Computed values

the reaction MoH2Cp2* → MoH2(Cp)* + (Cp)* on Mo(110) precovered with 10.3 CO per nm², 1.75 nm² cell / r2SCAN+rVV10//rev-vdW-DF2 (remark: the same calculation in rev-vdW-DF2 missed its lab check on clean surfaces' barriers; an adsorbate's ring lies on the surface, and has nearly left its metal; an adsorbed state may be short-lived; the saddle has no imaginary mode on a rigid slab) / Ea from the adsorbed reactant: 0.56 eV